Compound & Case & Method & Remark & Result \\
\hline
H3O⁺-assisted Si–O bond scission of Si(OH)2F-OH by aqueous HF & associative route in 1 M pre-associated etchant with 3 extra explicit solvent waters & DLPNO-CCSD(T)/CBS//B3LYP-D4 plus ωB97M-V/SMD solvation & this method missed its lab check & Gibbs energy of the reactant complex relative to the separated reactants (25 °C) 21.5 kJ/mol; Gibbs energy of the first transition state relative to the separated reactants (Si-F forms and H transfer, 25 °C) 52.1 kJ/mol; Gibbs energy of the first intermediate relative to the separated reactants (adduct, 25 °C) 31.1 kJ/mol; Gibbs energy of the second intermediate relative to the separated reactants (adduct, 25 °C) 9.7 kJ/mol; Gibbs energy of the third transition state relative to the separated reactants (Si-O breaks, 25 °C) 16.7 kJ/mol; Gibbs energy of the product complex relative to the separated reactants (25 °C) -2.5 kJ/mol \\
CHCNCH(ads) → CHNC(ads) + CH(ads) on Ir(111) & - & harmonic transition-state theory on rev-vdW-DF2 & this method missed its lab check on barriers & log10 of the forward rate constant in s⁻¹ (200 °C) 1.1; log10 of the forward rate constant in s⁻¹ (300 °C) 3.2; log10 of the forward rate constant in s⁻¹ (400 °C) 4.7; log10 of the backward rate constant in s⁻¹ (300 °C, per site at unit coverages) 2.7 \\
GeCl4 adsorbed on bare NiSi(010), in the setting Pnma, whose b is the shortest axis & coverage 0.89 per nm², intact & r2SCAN+rVV10 & partly dissociated, with a bond stretched by over 18%; the thin slab distorts; the surface is metastable, as it has a lower form; at best metastable, as a reacted form is lower in r2SCAN+rVV10 & deformation energy of the surface 0.28 eV; deformation energy of the adsorbate 4.27 eV; interaction energy of the deformed adsorbate and surface -7.26 eV; nonlocal dispersion term of the adsorption energy -0.57 eV; zero-point energy change on adsorption 0.00 eV; highest harmonic wavenumber of the adsorbate 414 cm-1 \\
bare Mo(110) & reaction Mo(NtBu)2(NMe2)2 → Mo(NtBu)2(NMe2)* + NMe2* (Mo(NtBu)2(NMe2)2 = bis(tert-butylimido)bis(dimethylamido)molybdenum) at a full inhibitor layer of butylphosphonic acid (bound by BuPO3H2 → PC4H10O3* + ½ H2; 5.9 per nm²), less one molecule per cell,, 1.54 nm² cell, gas at 10 Pa & transition-state theory on r2SCAN+rVV10 & not checked against measurements; a surface atom is drawn up, over an unknown barrier; from a constrained structure, not a true saddle; its electronic state is in doubt; the final products' energy is unknown; the inhibitors move aside, over an unknown barrier; the reference layer relaxed to a lower form; the top may be a constrained point on the way into the layer; with estimated vibrations & log10 of the net rate per site in s⁻¹, ignoring competing reactions (150 °C) -101.1; log10 of the net rate per site in s⁻¹, ignoring competing reactions (250 °C) -83.0; log10 of the net rate per site in s⁻¹, ignoring competing reactions (350 °C) -70.6 \\
amorphous InGaZnO4 with 6.9 OH/nm² & reaction SiMe3(NMe2) → SiMe3* + NMe2* (SiMe3(NMe2) = (dimethylamino)trimethylsilane), simulation cell cross-section 1.16 nm² & rev-vdW-DF2//r2SCAN+rVV10 & r2SCAN+rVV10 missed its lab check on barriers; a lower path may exist; one patch of a glass that a learned potential made; the slab has a lower form & activation barrier (from the adsorbed state) 0.82 eV; transition-state energy (relative to the separated reactants) -0.06 eV \\
free-standing fluorite (Fm-3m) CeO2(110) slab with 8 cation layers & with 2 NH in place of 2 O per face in a 42 Å² surface unit cell & r2SCAN+rVV10 & not checked against measurements & mean bond length of NH bound to 3 cations (at the surface) 2.43 Å; mean Bader charge of NH bound to 3 cations (at the surface) -1.02 e; mean bond length of O bound to 3 cations (at the surface) 2.29 Å; mean Bader charge of O bound to 3 cations (at the surface) -1.18 e \\
amorphous SiO2 with 4.1 OH/nm² & reaction [C2H3O2]* + HfCp(NMe2)3 → NMe2* + [C2H3O2]Hf(C5H5)(NMe2)2 (HfCp(NMe2)3 = (cyclopentadienyl)tris(dimethylamido)hafnium) at a full inhibitor layer of acetic acid (bound by AcOH + OH* → C2H3O2* + H2O; 3.4 per nm²), less one molecule per cell,, simulation cell cross-section 1.45 nm² & r2SCAN+rVV10 & not checked against measurements; one patch of a glass that a learned potential made; the separated products may be too high; the slab has a lower form & reaction energy (from the separated reactants to the separated products) -0.38 eV \\
interstitial H in amorphous Ga-Zn oxide (Ga:Zn = 2:1) & mean over sites & hybrid DFT (HSE06) & a learned potential made the glass; not checked against measurements; the RPA puts such levels lower in energy & transition level below conduction band (+1/-1) -0.17 eV; transition level below conduction band (+1/-1, after any downhill hop at each charge) -0.19 eV; transition level below conduction band (+1/-1, counting only the hydride at -1) -0.28 eV \\
Si(100) 2×1 with both atoms of every dimer bearing one F & etch step (*Si)2SiF2 + HF(g) → (*Si)SiF3 + *SiH (HF breaking the Si-Si back bond; once the site has reacted with 1 F2), 1.18 nm^2 surface supercell & ωB97M-V//r2SCAN+rVV10 with a CCSD(T) cluster correction & not checked against measurements & adsorption energy before reaction (negative if bound) -0.32 eV; reaction energy (from the separated reactants to the product) -1.31 eV \\
trisilylamine adsorbed on bare Cu2O(111) & coverage 0.81 per nm², intact & rev-vdW-DF2//r2SCAN+rVV10 & not checked against measurements; partly dissociated, with a bond stretched by over 18%; the surface is metastable, as it has a lower form; at best metastable, as a reacted form is lower in r2SCAN+rVV10 & adsorption energy (negative if bound) -1.41 eV \\
hydroxylated wurtzite ZnO(0001) (5.6 bridging OH/nm²) & Cl atom (bonded to Mo, and to Zn of the surface; Cl-Mo 2.48 Å, Cl-surface Zn 2.42 Å) of intact adsorbed MoO2Cl2, surface coverage 0.92 nm⁻² & r2SCAN+rVV10 & the slab has an unscreened polarization field; partly dissociated, with a bond stretched by over 18%; a bond of the surface opens & height above the adsorbate-free surface's top heavy atom 1.0 Å \\
gaseous AlMe(SiMe3) & name: methyl(trimethylsilyl)aluminium & PBE0-D3(BJ)//ωB97X-D3(BJ) & not checked against measurements & vertical ionization energy 6.50 eV; adiabatic ionization energy 5.70 eV; vertical electron affinity 0.52 eV; adiabatic electron affinity 0.94 eV; anion vertical detachment energy 1.28 eV \\
In-Ga-Zn oxide (amorphous, 1:2:1 metal atomic ratio) & O atom (bonded to 1 In and 2 Ga; 2.64 Å from the defect) at interstitial H (charge +1; as a hydroxyl; nearest metals Ga at 2.4 Å, Ga at 2.4 Å, Zn at 2.4 Å, Ga at 2.7 Å and Zn at 2.9 Å) & DFT (r2SCAN) & such values missed their lab check; a learned potential made the glass & quadrupole coupling C_Q of ¹⁷O 7.03 MHz; field-gradient asymmetry η 0.10 \\
an extra F atom in amorphous TaN & mean over cells, without zero-point energy & PBEsol on rescaled r2SCAN geometries & not checked against measurements; a learned potential made the glass & solution energy at the most stable site (per atom, from F2 gas) -3.69 eV \\
SiMe2Cl2 adsorbed on bare C54-TiSi2(001) & associative (non-dissociative) adsorption at 0.64 nm⁻² & r2SCAN+rVV10 & the thin slab distorts; the surface is metastable, as it has a lower form; at best metastable, as a reacted form is lower in r2SCAN+rVV10 & deformation energy of the surface 0.07 eV; deformation energy of the adsorbate 0.11 eV; interaction energy of the deformed adsorbate and surface -1.08 eV; nonlocal dispersion term of the adsorption energy -0.42 eV \\
α-PbO2-type TiO2 with 2 Al substituted for Ti and 1 O vacancy per 16 formula units & stress-free, lowest-energy arrangement identified & DFT (LDA) & the same calculation in r2SCAN+rVV10 missed its lab check; these methods wrongly put other TiO2 phases below rutile; the α-PbO2-type cell's phonons weren't tested & energy relative to the rutile phase 21.7 meV per formula unit \\
a-InGaO (In:Ga = 3:1) & Ga atom (with a share of the trapped electrons; neighbours O at 1.87, 1.87 and 1.90 Å; nearest metal Ga at 2.58 Å; 1.6 Å from the defect) at an O vacancy (charge 0; the missing O was bonded to 1 In and 2 Ga; nearest metals Ga at 1.6 Å, Ga at 1.9 Å, In at 2.0 Å, Ga at 3.2 Å and In at 3.2 Å) & DFT (r2SCAN) & a learned potential made the glass & gain of s electrons in the atom's sphere (relative to the same atom without the defect) 0.08 \\
the reaction SiH2F* → SiHF* + H* on Si-terminated PtSi(011) (axes b < a < c) & - & r2SCAN+rVV10//rev-vdW-DF2 & the same calculation in rev-vdW-DF2 missed its lab check & activation barrier from the adsorbed reactant 0.50 eV \\
bare W(110) & reaction [C2H3O2]* + Ru(tmm)(CO)3 → [C2H3O2]Ru(tmm)(CO)2* + CO (Ru(tmm)(CO)3 = tricarbonyl(trimethylenemethane)ruthenium) at a full inhibitor layer of acetic acid (bound by AcOH → C2H3O2* + ½ H2; 7.4 per nm²), 1.48 nm² cell & rev-vdW-DF2//r2SCAN+rVV10 & not checked against measurements; an unconfirmed saddle & transition-state energy (relative to the separated reactants) 1.53 eV; activation barrier (from the adsorbed state) 1.83 eV \\
chromium–palladium neutral-atom pair in isolation & lowest-energy spin-unrestricted solution found & scalar-relativistic r2SCAN & - & expectation value of S² (2 Å apart) 6.30; expectation value of S² (2.2 Å apart) 6.50 \\
heavily doped SiGe (F-43m) with 1.56% substitution of Ge by In ([In] = 3.7×10²⁰ cm⁻³) & long-range-ordered alloy, regularly spaced neutral dopants, constrained to the pristine r2SCAN cell, no SO coupling & DFT (r2SCAN) & the same calculation in HSE06 missed its lab check & calculated change in the band gap on doping (between the host-like band edges) -0.079 eV \\
the gas-phase dissociative ionization e⁻ + RhBr4 → RhBr3 + Br⁺ + 2 e⁻ & - & r2SCAN-D4//ωB97X-D3(BJ) & not checked against measurements; a ground state's spin is unsure & thermochemical threshold energy at 0 K 13.94 eV \\
reaction GeH2(OH)2(g) + e⁻ → GeH(OH)2(g) + H⁻(g) & - & r2SCAN-D4//ωB97X-D3(BJ) & not checked against measurements & thermochemical threshold energy at 0 K 2.66 eV \\
F⁻-induced Si–Si bond scission in the silicon model cluster SiH2F–SiH3 in water & explicit solvation by 3 further H2O, 1 mol dm⁻³ etchant, by an associative mechanism & LC-ωPBE-D3(BJ)/SMD//B3LYP-D4 & this method missed its lab check; no saddle was found, so a constrained structure stands in for it & Gibbs energy of the first transition state relative to the separated reactants (Si-F forms, 25 °C) 31.3 kJ/mol; Gibbs energy of the third transition state relative to the separated reactants (Si-O forms, 25 °C) 89.3 kJ/mol \\